Task: estimate the r²SCAN+rVV10 result for Al single atom on defective free-standing 1H-WSe2 monolayer with one missing W atom (adsorbed from above, 80-atom sheet supercell).
Answer: HOMO level, with the atom-side vacuum level as zero -5.20 eV and lowest unoccupied level relative to vacuum on the atom side -4.65 eV

Task: estimate the r²SCAN+rVV10 result for Rh/1H-MoS2 free-standing monolayer with one S2 double vacancy, both S atoms of a column removed (one Rh atom) (adatom binding site, substrate supercell of 79 atoms).
Answer: HOMO level, with the atom-side vacuum level as zero -5.65 eV and lowest unoccupied level relative to vacuum on the atom side -4.96 eV

Q: What does HSE06+rVV10 on r²SCAN+rVV10 geometries give for Ir (single atom) / free-standing 1L h-BN with tetravacancy (1 B + 3 adjacent atoms missing) (adatom binding site, substrate supercell of 68 atoms)?
A: The HOMO level, with the atom-side vacuum level as zero is -5.71 eV and the lowest unoccupied level relative to vacuum on the atom side is -3.54 eV.

Task: estimate the HSE06+rVV10 on r²SCAN+rVV10 geometries result for one Hf atom on free-standing monolayer 1T-PtSe2 with two Se vacancies, one in each face and as close as they can be (where it lands, in a periodic sheet of 46 atoms) (remark: the spin state depends on the k-mesh).
Answer: HOMO level, with the atom-side vacuum level as zero -5.59 eV and lowest unoccupied level relative to vacuum on the atom side -4.82 eV

Task: estimate the HSE06+rVV10 on r²SCAN+rVV10 geometries result for one Ru atom on free-standing monolayer 1H-MoSe2 with one Se vacancy in the upper face (where it lands from above, in a periodic sheet of 80 atoms).
Answer: HOMO level, with the atom-side vacuum level as zero -5.46 eV and lowest unoccupied level relative to vacuum on the atom side -3.86 eV

Task: estimate the HSE06+rVV10 on r²SCAN+rVV10 geometries result for one Fe atom on free-standing monolayer 1H-MoS2 with Re in place of one Mo (where it lands, in a periodic sheet of 81 atoms).
Answer: HOMO level, with the atom-side vacuum level as zero -5.07 eV and lowest unoccupied level relative to vacuum on the atom side -4.06 eV

Q: What does r²SCAN+rVV10 give for Mo/1H-WS2 free-standing monolayer with one S2 double vacancy, both S atoms of a column removed (one Mo atom) (adatom binding site, substrate supercell of 79 atoms)?
A: The HOMO level, with the atom-side vacuum level as zero is -5.13 eV and the lowest unoccupied level relative to vacuum on the atom side is -4.35 eV.

Q: What does r²SCAN+rVV10 give for Li/1H-WS2 free-standing monolayer with one S2 double vacancy, both S atoms of a column removed (one Li atom) (adatom binding site, substrate supercell of 79 atoms)?
A: The HOMO level, with the atom-side vacuum level as zero is -4.64 eV and the lowest unoccupied level relative to vacuum on the atom side is -4.16 eV.

Task: estimate the HSE06+rVV10 on r²SCAN+rVV10 geometries result for free-standing monolayer h-BN with a 21.8° tilt boundary of pentagons and heptagons, with N-N bonds (96-atom periodic supercell) (remark: the cell has a second, opposite boundary).
Answer: highest filled level relative to the vacuum (upper face) -5.95 eV and lowest empty level relative to the vacuum (upper face) -1.81 eV

Q: What does HSE06+rVV10 on r²SCAN+rVV10 geometries give for Ga single atom on defective free-standing 1H-WSe2 monolayer with one missing W atom (adsorbed from above, 80-atom sheet supercell)?
A: The HOMO level, with the atom-side vacuum level as zero is -5.40 eV and the lowest unoccupied level relative to vacuum on the atom side is -4.50 eV.

Task: estimate the HSE06+rVV10 on r²SCAN+rVV10 geometries result for one Ru atom on free-standing pristine monolayer h-BN (where it lands, in a periodic sheet of 72 atoms).
Answer: HOMO level, with the atom-side vacuum level as zero -4.75 eV and lowest unoccupied level relative to vacuum on the atom side -2.45 eV

Q: What does HSE06+rVV10 on r²SCAN+rVV10 geometries give for Fe (single atom) / free-standing pristine 1L 1T-PtS2 (adatom binding site, substrate supercell of 48 atoms) (remark: the spin state depends on the k-mesh)?
A: The HOMO level, with the atom-side vacuum level as zero is -5.20 eV and the lowest unoccupied level relative to vacuum on the atom side is -4.48 eV.

Q: What does r²SCAN+rVV10 give for one Mn atom on free-standing monolayer 1H-WS2 with a vacancy of one W and three of its S neighbours (cut from the upper face) (where it lands from above, in a periodic sheet of 77 atoms)?
A: The HOMO level, with the atom-side vacuum level as zero is -5.69 eV and the lowest unoccupied level relative to vacuum on the atom side is -5.38 eV.

Task: estimate the HSE06+rVV10 on r²SCAN+rVV10 geometries result for one Ru atom on free-standing monolayer 1H-WS2 with a vacancy of one W and all its six S neighbours (where it lands, in a periodic sheet of 74 atoms).
Answer: HOMO level, with the atom-side vacuum level as zero -5.94 eV and lowest unoccupied level relative to vacuum on the atom side -5.42 eV

Q: What does r²SCAN+rVV10 give for one zirconium atom on an unsupported, defect-free monolayer of 1H-MoTe2 (adatom binding site, substrate supercell of 63 atoms)?
A: The HOMO level, with the atom-side vacuum level as zero is -3.78 eV and the lowest unoccupied level relative to vacuum on the atom side is -3.48 eV.

Q: What does r²SCAN+rVV10 give for single Ta atom on freestanding 1T-ZrS2 monolayer with two S vacancies at nearest sites on opposite faces (adatom binding site, substrate supercell of 46 atoms)?
A: The HOMO level, with the atom-side vacuum level as zero is -5.22 eV and the lowest unoccupied level relative to vacuum on the atom side is -5.07 eV.

Task: estimate the r²SCAN+rVV10 result for Nb (single atom) / free-standing pristine 1L 1T-SnS2 (adatom binding site, substrate supercell of 48 atoms) (remark: the spin state depends on the k-mesh).
Answer: HOMO level, with the atom-side vacuum level as zero -5.09 eV and lowest unoccupied level relative to vacuum on the atom side -4.94 eV

Q: What does HSE06+rVV10 on r²SCAN+rVV10 geometries give for lone Li atom on a substrate-free h-BN monolayer having a single vacancy at an N site (adsorbed from above, 71-atom sheet supercell)?
A: The HOMO level, with the atom-side vacuum level as zero is -3.87 eV and the lowest unoccupied level relative to vacuum on the atom side is -1.44 eV.

Task: estimate the HSE06+rVV10 on r²SCAN+rVV10 geometries result for one Al atom on free-standing pristine monolayer h-BN, at 2% biaxial tension (adatom binding site, substrate supercell of 72 atoms).
Answer: HOMO level, with the atom-side vacuum level as zero -3.37 eV and lowest unoccupied level relative to vacuum on the atom side -2.23 eV

Q: What does HSE06+rVV10 on r²SCAN+rVV10 geometries give for Ti/1H-MoS2 free-standing monolayer with one S2 double vacancy, both S atoms of a column removed (one Ti atom) (adatom binding site, substrate supercell of 79 atoms)?
A: The HOMO level, with the atom-side vacuum level as zero is -5.99 eV and the lowest unoccupied level relative to vacuum on the atom side is -4.20 eV.

Task: estimate the r²SCAN+rVV10 result for isolated Pt atom on free-standing monolayer 1H-MoS2 with one Nb-for-Mo substitution (adatom binding site, substrate supercell of 81 atoms).
Answer: HOMO level, with the atom-side vacuum level as zero -5.78 eV and lowest unoccupied level relative to vacuum on the atom side -5.53 eV

Q: What does HSE06+rVV10 on r²SCAN+rVV10 geometries give for Al adatom on a free-standing 1H-WS2 monolayer with two neighbouring V_S2 column vacancies, top and bottom S missing in each (adatom binding site, substrate supercell of 77 atoms)?
A: The HOMO level, with the atom-side vacuum level as zero is -5.89 eV and the lowest unoccupied level relative to vacuum on the atom side is -4.78 eV.

Task: estimate the HSE06+rVV10 on r²SCAN+rVV10 geometries result for Au single atom on defective free-standing 1H-MoS2 monolayer with a four-atom vacancy (1 Mo + 3 neighbouring S) cut from the upper side (adsorbed from above, 77-atom sheet supercell).
Answer: HOMO level, with the atom-side vacuum level as zero -6.05 eV and lowest unoccupied level relative to vacuum on the atom side -5.08 eV

Task: estimate the r²SCAN+rVV10 result for one Mg atom on free-standing monolayer h-BN with a six-atom hole (one ring) (where it lands, in a periodic sheet of 66 atoms).
Answer: HOMO level, with the atom-side vacuum level as zero -5.28 eV and lowest unoccupied level relative to vacuum on the atom side -3.29 eV

Task: estimate the HSE06+rVV10 on r²SCAN+rVV10 geometries result for one Au atom on free-standing pristine monolayer 1T-ZrS2 (where it lands, in a periodic sheet of 48 atoms) (remark: the spin state depends on the k-mesh).
Answer: HOMO level, with the atom-side vacuum level as zero -5.26 eV and lowest unoccupied level relative to vacuum on the atom side -4.95 eV

Task: estimate the r²SCAN+rVV10 result for Zr (single atom) / free-standing pristine 1L 1T-SnS2 (adatom binding site, substrate supercell of 48 atoms) (remark: the spin state depends on the k-mesh).
Answer: HOMO level, with the atom-side vacuum level as zero -4.89 eV and lowest unoccupied level relative to vacuum on the atom side -4.78 eV

Q: What does HSE06+rVV10 on r²SCAN+rVV10 geometries give for Sn adatom on a free-standing h-BN monolayer with a 21.8° 5-7 grain boundary with N-N bonds (adsorbed from above, 96-atom sheet supercell) (remark: the cell has a second, opposite boundary)?
A: The HOMO level, with the atom-side vacuum level as zero is -5.83 eV and the lowest unoccupied level relative to vacuum on the atom side is -2.82 eV.

Q: What does HSE06+rVV10 on r²SCAN+rVV10 geometries give for single Mo atom on freestanding 1T-SnS2 monolayer with two S vacancies at nearest sites on opposite faces (adatom binding site, substrate supercell of 46 atoms)?
A: The HOMO level, with the atom-side vacuum level as zero is -6.29 eV and the lowest unoccupied level relative to vacuum on the atom side is -4.99 eV.

Q: What does HSE06+rVV10 on r²SCAN+rVV10 geometries give for one tin atom on an unsupported, defect-free monolayer of 1H-WSe2 (adatom binding site, substrate supercell of 81 atoms)?
A: The HOMO level, with the atom-side vacuum level as zero is -4.66 eV and the lowest unoccupied level relative to vacuum on the atom side is -3.51 eV.

Q: What does r²SCAN+rVV10 give for one Sr atom on free-standing pristine monolayer 1H-WS2 (where it lands, in a periodic sheet of 81 atoms) (remark: the spin state depends on the k-mesh)?
A: The HOMO level, with the atom-side vacuum level as zero is -3.48 eV and the lowest unoccupied level relative to vacuum on the atom side is -3.42 eV.

Task: estimate the r²SCAN+rVV10 result for single Cu atom on freestanding 1T-ZrS2 monolayer with two S vacancies at nearest sites on opposite faces (adatom binding site, substrate supercell of 46 atoms).
Answer: HOMO level, with the atom-side vacuum level as zero -5.21 eV and lowest unoccupied level relative to vacuum on the atom side -5.09 eV

Task: estimate the HSE06+rVV10 on r²SCAN+rVV10 geometries result for Mn single atom on defective free-standing 1H-MoTe2 monolayer with one missing Mo atom (adatom binding site, substrate supercell of 62 atoms).
Answer: HOMO level, with the atom-side vacuum level as zero -4.69 eV and lowest unoccupied level relative to vacuum on the atom side -3.99 eV